Simulation summary

Crystal & Symmetry & Theory & Remark & Result \\
\hline
Mn4ZnSnC2 & P-6m2 & DFT-r2SCAN & - & ρ × λ (worst axis) 114 ×10⁻¹⁶ Ω m² \\
LaTlLi2Br6 & R3, No. 146 & r2SCAN+rVV10 & - & calculated energy band gap 3.53 eV \\
PtCo5S8 & F-43m, No. 216 & DFT-r2SCAN & - & minimum Co–S interatomic distance 2.23 angstrom; minimum Pt–S interatomic distance 2.29 angstrom \\
Ag4TlF7 & P-1, No. 2 & DFT-r2SCAN & - & formation energy -1.41 eV per atom \\
Ti5CuZn4 & Pmma & DFT-r2SCAN & - & C11 228 GPa; C12 69.7 GPa; C13 60.2 GPa; C22 161 GPa; C23 107 GPa; C33 184 GPa \\
GaMnB & Cmmm, No. 65 & DFT-r2SCAN & - & C11 283 GPa; C12 76.0 GPa; C13 61.0 GPa; C22 237 GPa; C23 60.8 GPa; C33 208 GPa \\
SrAl2P4O14 & P-1, No. 2 & DFT-r2SCAN & - & K/G 1.56; longitudinal wave velocity 7.13 km s⁻¹; speed of sound (transverse waves) 4.19 km s⁻¹; mean sound velocity v_m 4.65 km s⁻¹; T_Debye 615 K; κ_min 1.7 W/mK \\
Ni9O10 & P-1 & r2SCAN+U & - & Ni 3d electron count per atom (filled states) 8.2; centre of gravity of the occupied Ni 3d states with respect to the top of the valence band -2.91 eV; O 2p electron count per atom (filled states) 5.2; centre of gravity of the occupied O 2p states with respect to the top of the valence band -3.43 eV \\
AlIrCoY2 & Imm2, No. 44 & DFT-r2SCAN & - & L* 77; a* value 2; b* (CIELAB color) 3; CIELAB chroma 3 \\
Ti2Sr2BaO7 & I4/mmm, No. 139 & DFT-r2SCAN & - & shear elastic modulus 90.2 GPa; Young's modulus 225 GPa; Poisson's ratio σ 0.25; density 5.41 g/cm^3; incompressibility K 150 GPa; universal anisotropy index A^U 0.04 \\
AuPtCaSb2 & P21/m, No. 11 & DFT-r2SCAN & - & V/N 23.7 Å³ per atom \\
BaSc2Pd9 & R-3m & DFT-r2SCAN & - & average Bader volume of Ba 22.6 Å³; average Bader volume of Sc 12.0 Å³; average Bader volume of Pd 19.0 Å³ \\
AmFrCl3 & I4/mcm, No. 140 & r2SCAN+rVV10 & - & spin splitting between the valence band edges 4.75 eV; energy of the other spin channel's band edge above the conduction band minimum 0.24 eV \\
Zr2Pt2Cu2InAl & P-4m2 & DFT-r2SCAN & - & ω_p 2.91 eV; square root of the mean-square Fermi velocity 3.77 ×10⁵ m/s; ρλ 23.9 ×10⁻¹⁶ Ω m²; ω_p,min 2.79 eV; maximum plasma energy ħω_p 2.97 eV; best-axis ρλ 23.6 ×10⁻¹⁶ Ω m² \\
Al8Fe4Lu & I4/mmm, No. 139 & DFT-r2SCAN & metallic, and in good metals electrons carry most of the heat & Wiedemann–Franz estimate of the electron thermal conductivity in PBEsol at 300 K 33 W/mK; K/G 1.35; longitudinal wave velocity 6.67 km s⁻¹; speed of sound (transverse waves) 4.08 km s⁻¹; mean sound velocity v_m 4.50 km s⁻¹; T_Debye 551 K; κ_min 1.4 W/mK \\
AuMg2Ba & Cmcm, No. 63 & DFT-r2SCAN & - & volume-specific absorption cross-section σ_abs/V of a small sphere in H₂O (400–700 nm) 21 μm²/μm³; volume-specific absorption cross-section σ_abs/V of a small sphere in H₂O (700–1350 nm) 6.9 μm²/μm³ \\
Pd3CuAl4 & P4/mmm & DFT-r2SCAN & - & average Bader charge of Pd -1.88 e; average Bader charge of Cu -1.26 e; average Bader charge of Al 1.72 e \\
Au2PtPd9 & P4/mmm, No. 123 & DFT-HSE06 & - & calculated energy band gap 0.00 eV \\
K2MoOS3 & Pnma & r2SCAN+rVV10 & - & minimum Mo–O interatomic distance 1.74 angstrom; minimum Mo–S interatomic distance 2.20 angstrom; minimum K–O interatomic distance 2.83 angstrom; minimum K–S interatomic distance 3.15 angstrom \\
FeAgRbBr5 & C2/c, No. 15 & DFT-HSE06 & - & calculated minimum direct energy gap 1.79 eV \\
AlLa9Ge3S21 & R3, No. 146 & DFT-r2SCAN & - & V/N 24.0 Å³ per atom \\
scandium oxyfluoride & Pbca, No. 61 & DFT-r2SCAN & - & average electron effective mass 4.70 m0 \\
AuSr2Te & Cmcm, No. 63 & r2SCAN+rVV10 & - & shear elastic modulus 18.4 GPa; Young's modulus 47.2 GPa; Poisson's ratio σ 0.28; density 6.22 g/cm^3; incompressibility K 35.8 GPa; universal anisotropy index A^U 0.96 \\
TaCuAg2Te4 & P-42m, No. 111 & r2SCAN+rVV10 & - & shear elastic modulus 14.1 GPa; Young's modulus 36.1 GPa; Poisson's ratio σ 0.28; density 6.79 g/cm^3; incompressibility K 26.9 GPa; universal anisotropy index A^U 0.30 \\